Within HSE06, O on C's site next to a vacancy of Si in 3C-SiC in F-43m (in its lowest form at each charge) (remark: not checked against measurements) is found to have a ΔEf (q = -1, EF = E_VBM) at a hydrostatic volume change ΔV/V0 = -1.5% of -20 meV, a ΔEf (q = -1, EF = E_VBM) at a hydrostatic volume change ΔV/V0 = +1.5% of 5 meV and a ΔE_form (-1% strain, uniaxial stress ∥ [110], q = -1, EF at VBM, most stable orientation) of -129 meV.
an unsupported 5-cation-layer (111) slab cleaved from ferroelectric o-HfO₂ (Pca21) (polarization along c, fluorine substituted for oxygen 2:1 on both surfaces, 4 O replaced per surface per 45 Å² cell) was studied in r2SCAN+rVV10 (remark: not checked against measurements), where its cation layer 3–4 spacing change vs. bulk (layer 1 at the positive polar face) equals 0.8 % and its cation layer 4–5 spacing change vs. bulk (layer 1 at the positive polar face) equals 15.8 %.
A vanadium atom occupying an Al lattice site in rhombohedral aluminium fluoride was studied in DD-RSH-CAM (remark: this method missed its lab check on levels), where its zero-phonon line for electron capture in charge state +1 equals 10.06 eV, its E_rel (e⁻ capture at q = +1) equals 1.92 eV, its average vibrational quantum for electron capture by a centre of charge +1 equals 94 meV, its lower bound on the electron–phonon coupling strength (Huang–Rhys S) for electron capture at defect charge +1 equals 20.5, its classical energy barrier to non-radiative electron capture by the defect in charge state +1 equals 8.64 eV and its PL band maximum ħω_max for radiative capture of a CBM electron in charge state +1 equals 8.14 eV.
B on Be's site in wurtzite BeO in P63mc (net spin 0 μB at charge +1 and 1 μB at charge 0) was studied in DD-r2SCAN (remark: one charge is never the lowest (negative U); from an extrapolated curve; such values missed their lab check), where its Franck–Condon relaxation energy in charge state 0 after a vertical transition from charge state +1 equals 4.04 eV.
Cr interstitial migration in sinoite (disilicon dinitride oxide) (path: the lowest for long-range travel along one line, charge +2) was studied in PBEsol (remark: a rival form or path lies close; not checked against measurements), where its activation volume for migration (positive when the barrier increases with pressure) equals -0.1 Å3.
Within r2SCAN+rVV10, titanium cluster (n = 5) on a monolayer MoSe₂ support (lowest-lying isomer found, unreacted with the support) (remark: this method missed its lab check; rests on an intact structure that is metastable against reacting with the surface) is found to have a binding energy per atom relative to isolated adatoms (positive = bound) of 1.12 eV, an E_(N−1) + E1 − EN (adsorbed clusters and isolated adatom) of 1.50 eV, an energy per atom relative to the bulk metal of 1.79 eV, a binding energy per atom relative to free atoms (positive = bound) of 3.09 eV and a fragmentation energy into adsorbed clusters of 3 and 2 atoms of 1.76 eV.
The reaction O-ZnMe* + NH3 → O-Zn(NH2)* + CH4 (co-reactant's ligand exchange; following O-H* + ZnMe2 → O-ZnMe* + CH4; the grafted Zn is bonded to one O of the surface) on α-cristobalite SiO2(101) with 4.9 single silanols per nm² (1.63 nm² cell) was studied in RPBE//r2SCAN+rVV10 (remark: not checked against measurements), where its adsorption energy prior to reaction (negative values indicate binding) equals -0.40 eV, its reaction energy from separated reactants to separated products equals -0.19 eV, its E(separated products) − E(separated reactants) at the best site found equals -0.33 eV, its reaction energy ΔEr before product desorption, referenced to the separated reactants equals 0.05 eV and its desorption energy E_des of the gaseous product equals -0.24 eV.
germanium dangling bond with two Ge neighbors and one O neighbor, near the interface between Ge(001) and Al₂O₃ (0.3 Å into the Ge from interface 2, the lower (001) face of Ge against Al2O3, total charge 0, reaction: Ge-H + H′2 → Ge-H′ + HH′) was studied in r2SCAN+rVV10 (remark: one path at one site in one model; not checked against measurements), where its energy difference between final and initial states, E_f − Ei equals 0.00 eV.
The recoil ejection of N from the surface of bare cubic TaN(100) (θ = 50° from the outward normal, φ random over open azimuths, highest atom N with 5 N-Ta surface bonds, ER = 11.22 eV, 0.77 nm² cell, T = 0 K, one trajectory) was studied in r2SCAN molecular dynamics, where its N rise (t = 6.67 fs) equals 0.53 angstrom, its N rise (t = 13.05 fs) equals 1.05 angstrom, its N rise (t = 19.12 fs) equals 1.51 angstrom, its N rise (t = 28.3 fs) equals 2.05 angstrom, its N rise (t = 39.39 fs) equals 2.50 angstrom and its N rise (t = 55.92 fs) equals 3.03 angstrom.
Within r2SCAN ΔSCF on r2SCAN+rVV10 geometries, an N atom (in NH; bonded to H, and to 2 Ge of the surface) of reacted NH (inserted into a surface Ge-Ge bond) on bare Ge(100) slab with p(2×2) dimer buckling (adsorbed at an areal density of 0.78/nm²) (remark: other products may be lower) is found to have a N 1s core-level binding energy (CLBE, from the surface's pre-adsorption vacuum level, aligned to one measured peak) of 401.86 eV.
Within rev-vdW-DF2, the reaction Al(acac)Cl* → AlCl* + acac* on Al/Cu-terminated η2-CuAl(001) (axes b < c < a) (acac: acetylacetonate) (remark: this method missed its lab check) is found to have an activation energy (Ea) relative to the adsorbed reactant state of 1.73 eV.
Within r2SCAN molecular dynamics, the recoil ejection of F from the surface of fluorinated α-Al2O3(0001), with 15.3 bridging F per nm², then modified (O replaced by 2 F: 0.7 per nm²) (outermost F atom with 1 F-Al bond to the surface, 8.38 eV recoil along the outward surface normal, 1.37 nm² cell, 0 K, single trajectory) is found to have a maximum restoring force F_max on F of 4.90 eV/Å, an outward z-displacement of F at max. force of 0.45 angstrom, an outgoing angle θ_out measured from the normal as the F gets clear of the surface of 2 degrees, a tangential kinetic energy of the fluorine atom as it breaks free of the surface of 0.00 eV, a kinetic energy in the slab upon escape of the fluorine atom of 0.37 eV and a displacement of the most displaced slab atom as the fluorine atom clears the surface of 0.54 angstrom.
TiO₂ (α-PbO₂ prototype, 16 f.u.) with 1 In-for-Ti and 1 Ta-for-Ti substitutions (lowest-energy configuration found, zero stress, space group P1) was studied in r2SCAN+rVV10 (remark: not checked against measurements; the α-PbO2-type cell's phonons weren't tested), where its avg. bond distance for Ti equals 1.940 angstrom, its Ti effective coordination number equals 5.5, its avg. bond distance for Ta equals 1.975 angstrom, its Ta effective coordination number equals 5.7, its avg. bond distance for In equals 2.120 angstrom and its In effective coordination number equals 5.9.
An In atom (bonded to 4 O and 1 H; to 5 O without the defect; 2.27 Å from the defect) at an O vacancy holding one H (charge +1; as H on metal; the missing O was bonded to 2 In and 2 Zn; nearest metals Zn at 1.9 Å, In at 2.2 Å, In at 2.3 Å, Zn at 2.7 Å and In at 3.8 Å) in amorphous oxide of In and Zn in the atomic ratio 5:1 was studied in r2SCAN (remark: such values missed their lab check, which had only other elements; a learned potential made the glass), where its ¹¹⁵In NMR quadrupolar coupling parameter C_Q equals 147 MHz and its EFG tensor asymmetry equals 0.76.
initially clean amorphous InGaZnO₄ after adsorption of 12.0 HBr/nm² (A = 1.16 nm² per surface cell) was studied in r2SCAN+rVV10 (remark: a rebuilt layer, which a real surface needn't reach; from a provisional projection; one patch of a glass that a learned potential made), where its average Ga-O back-bond ICOHP before surface modification (bonds that stay intact, surface Ga that receives 1 added Br) equals -5.67 eV and its mean ICOHP of the intact Ga–O back bonds after modification, for surface Ga bonded to 1 added Br equals -5.54 eV.
Within DD-RSH-CAM, Ag in an interstitial position (Agᵢ) in fluorite calcium fluoride (remark: a lower state may be missing; the carriers may be the host's own; a charge may not be stable; this method missed its lab check on levels) is found to have a full width at half maximum of the emission band at 300 K for electron capture at charge +2 of 0.96 eV.
Within r2SCAN, Sb_P at the In core of the 30° Shockley partial dislocation in indium phosphide (InP) in F4̄3m (Burgers vector 1/6⟨112⟩, line along ⟨110⟩, glide plane (111), core structure: glide set, with its core atoms paired along the line, one defect per 16.7 Å of line) (remark: this method missed its lab check in Si) is found to have a defect–dislocation binding energy at EF = EV + 0.56 eV, positive for attraction of 0.35 eV and a defect–dislocation binding energy at EF = EV + 1.01 eV, positive for attraction of 0.33 eV.
A surface Si atom (bonded to 3 N, and to C of the adsorbate; 0.2 Å below the adsorbate-free surface's top heavy atom) beside reacted SiH(NMe2)3 (split into C6H18N3Si (on N and Si) and H (on N)) on bare β-Si3N4(0001) (coverage 0.67 per nm²) was studied in r2SCAN+rVV10 (remark: the surface is metastable, as it has a lower form; other products may be lower), where its smallest bonded Si–N distance equals 1.62 angstrom, its longest Si–N bond equals 1.85 angstrom and its surface–adsorbate Si–C bond length equals 1.88 angstrom.
Si_3≡Si• with added NH₂ near the interface of Al₂O₃ on Si(001) (interface 1 (Al₂O₃ on the upper Si(001) face), 0.9 Å into the Si) was studied in HISS (remark: one site in one model; the site was built around H, so may be tight; a lower structure may be missing; the passivant also bonds to other atoms; its depth differs with its charge; not checked against measurements), where its dissociation energy into the defect plus a free NH₂ radical (positive if bound), charge 0 conserved equals 3.80 eV, its E_bind (> 0 for bound) with respect to free NH₂•, EF at VBM(Si) equals 3.62 eV, its binding energy (positive if bound) relative to a free NH₂ radical, Fermi level at mid-gap of Si equals 3.80 eV and its NH₂ binding energy vs. the free radical, positive when bound, EF at the Si CBM equals 3.26 eV.
An O atom (of a hydroxyl; neighbours Ga at 1.92 Å (which has 4 O), Zn at 2.01 Å (4 O), Zn at 2.28 Å (5 O); H at 1.025 Å; 1.02 Å from the defect) at interstitial H (charge +1; as a hydroxyl; nearest metals Ga at 2.2 Å, Ga at 2.4 Å, Zn at 2.5 Å, Zn at 2.7 Å and Zn at 2.9 Å) in amorphous oxide of Ga and Zn in the atomic ratio 1:2 was studied in LAK ΔSCF on r2SCAN geometries (remark: a learned potential made the glass; without the cell's charged background, about 0.2 eV higher per unit of positive charge), where its core-electron binding energy shift ΔCEBE of O 1s from the O mean in the defect-free film equals 1.21 eV.
Within PBEsol, Ru₅₀W₅₀ in amorphous form (quenched from the melt) (remark: a learned potential made the glass) is found to have a total DOS per atom at the Fermi energy of 0.84 states/(eV atom).
an unsupported (001) nanosheet comprising 6 cationic layers of antipolar Pbca-ZrO₂ (orientation given for a 10.1 × 5.3 × 5.1 Å bulk cell, uncapped, strontium doping in the outermost cation plane, 1 Sr in place of Zr with 1 oxygen vacancy per 53 Å² cell) was studied in r2SCAN+rVV10 (remark: not checked against measurements), where its mean Δ bond vector, doped vs undoped, in cation layer 1 from the dopant-side face equals 0.74 angstrom, its mean Δ bond vector, doped vs undoped, in cation layer 2 from the dopant-side face equals 0.31 angstrom, its mean Δ bond vector, doped vs undoped, in cation layer 3 from the dopant-side face equals 0.08 angstrom, its mean Δ bond vector, doped vs undoped, in cation layer 4 from the dopant-side face equals 0.04 angstrom, its mean Δ bond vector, doped vs undoped, in cation layer 5 from the dopant-side face equals 0.02 angstrom and its mean Δ bond vector, doped vs undoped, in cation layer 6 from the dopant-side face equals 0.01 angstrom.
An In atom (in C2H6InO; bonded to O and C, and to 2 O of the surface) of the adsorbed product of the step O-InMe2* + H2O2 → O-InMe(OMe)* + H2O (earlier: InMe3 binds at O-H and loses Me as CH4) on hydroxylated bixbyite In2O3(111), with 3.4 bridging OH per nm² (coverage 0.56 per nm²) was studied in r2SCAN ΔSCF on r2SCAN+rVV10 geometries (remark: not checked against measurements; the product may have lower forms), where its ΔBE(In 3d5/2) vs. In bonded to 3 C in InMe3(g) equals -1.28 eV, its initial-state contribution to the In 3d5/2 core-level shift relative to In bonded to 3 C in gaseous InMe3 equals -0.28 eV and its indium 3d5/2 core-level shift, final-state component, relative to In bonded to 3 C in gaseous trimethylindium (TMIn) equals -1.00 eV.
Within HSE06 on r2SCAN geometries, cubic BN (F-43m) doped with O on 3.12% of the N sites (2.7×10²¹ cm⁻³) (without spin-orbit coupling, periodic arrangement of neutral dopant atoms, undoped bulk r2SCAN cell dimensions) (remark: not checked against measurements) is found to have a ΔEV on doping (host-core aligned) of -0.123 eV, a valence-band-edge spectral weight after doping of 99 %, an O character at the top of the valence band of 1.6 %, a doping-induced conduction band edge shift (aligned at the host cores) of -0.216 eV, a retained spectral weight at the conduction band minimum (CBM) of 97 % and a proportion of the CBM wavefunction residing on O of 2.5 %.
Within HSE06 on r2SCAN geometries, an In atom (neighbours O at 2.03, 2.07, 2.08, 2.14 and 2.32 Å; nearest metal Ga at 2.99 Å; 2.76 Å from the defect) at interstitial H (charge +1; as a hydroxyl; nearest metals Ga at 2.5 Å, Ga at 2.6 Å, In at 2.8 Å, Ga at 2.8 Å and In at 2.9 Å) in amorphous oxide of In and Ga in the atomic ratio 1:5 (remark: such values missed their lab check, which had only other elements; a learned potential made the glass; the sign means little, as η is near 1) is found to have a ¹¹⁵In NMR quadrupolar coupling parameter C_Q of 279 MHz and an EFG tensor asymmetry of 0.90.
Within harmonic transition-state theory on optB88-vdW//rev-vdW-DF2, the reaction Ru(C6H6)(chd)* → Ru(C6H6)* + chd* on Ru(0001) precovered with 7.5 CO per nm² (1.59 nm² cell, chd: 1,3-cyclohexadiene) (remark: the same calculation in rev-vdW-DF2 missed its lab check on clean surfaces' barriers; the barrier may be too high, as the path starts above the reactants' lowest state; the path may rise further; only an estimate, as no saddle converged; may be too fast, as any rise to the separated fragments isn't counted) is found to have a decadic logarithm of the forward rate coefficient in s⁻¹ at 200 °C of -8.8, a decadic logarithm of the forward rate coefficient in s⁻¹ at 300 °C of -5.0 and a decadic logarithm of the forward rate coefficient in s⁻¹ at 400 °C of -2.4.
Within ωB97X-D3(BJ), the reactant complex of the gas-phase protolysis Si(CH3)3(N(CH3)2) + CH3CH2OH → Si(CH3)3(OCH2CH3) + HN(CH3)2 (spin multiplicity 1) is found to have a H-N internuclear distance for the bond formed in going from reactants to products of 1.92 angstrom and a Mayer bond order for the hydrogen–nitrogen bond established in the course of the reaction of 0.05.
(CH₃)₂NNH₂* → CH₃N(CH₂)NH₂* + H* on Ir(111) precovered with 2.9 CH₂CHCH₂/nm² (lateral cell area: 1.03 nm²) was studied in RPBE//rev-vdW-DF2 (remark: the layer rearranges into a higher form than its reference, and a lower one may exist), where its ΔETS relative to the clean surface (gas-phase reference for both) equals 1.32 eV.
H₃O⁺-mediated Si–O bond hydrolysis in SiH₂(GeH₃)–OH (SiGe cluster model) in aqueous solution (extra explicit waters: 3, etchant: 1 M, mechanism: associative) was studied in r2SCAN-D4/SMD//B3LYP-D4 (remark: this method missed its lab check; probably too high, as the hydronium must stay beside the bond), where its ΔG(separated reactants → reactant complex) at 25 °C equals 27.4 kJ/mol, its Gibbs free energy of the intermediate (adduct) relative to the separated reactants at 25 °C equals 50.0 kJ/mol and its product-complex free energy at 25 °C, referenced to the free reactants equals 25.7 kJ/mol.
Within r2SCAN, the Zn–Ge complex (Zn_Ga–Ge_Ga) in β-gallium(III) oxide in C2/m (Ga site (4 × O, 1.84–1.87 Å), q = 0) is found to have a Bader charge of one O atom 3.3 Å from the defect center of -1.29 e, a Bader charge of one Ga atom 3.6 Å from the defect center of 1.99 e, a Bader charge of one O atom 3.7 Å from the defect center of -1.30 e, a Bader charge of one Ga atom 4.2 Å from the defect center of 1.99 e, a Bader charge of one O atom 4.2 Å from the defect center of -1.30 e and a Bader charge of one Ga atom 4.5 Å from the defect center of 1.91 e.
An O atom (bonded to 2 In and 1 Ga; 3.86 Å from the defect) at interstitial H (charge +1; as a hydroxyl; nearest metals In at 2.4 Å, Zn at 2.6 Å, In at 2.6 Å, In at 2.9 Å and Ga at 3.0 Å) in a-InGaZnO (In:Ga:Zn = 3:1:1) was studied in LAK on r2SCAN geometries (remark: such values missed their lab check; a learned potential made the glass), where its ¹⁷O quadrupolar coupling constant C_Q equals 4.03 MHz.
interstitially incorporated Sn in amorphous TiO₂ (charge state q = +2, electron chemical potential at midgap, average over the cells' most stable sites) was studied in PBEsol on r2SCAN geometries (remark: not checked against measurements; a learned potential made the glass), where its insertion energy relative to bulk Sn equals -1.64 eV and its dissolution energy with respect to a free Sn atom equals -5.21 eV.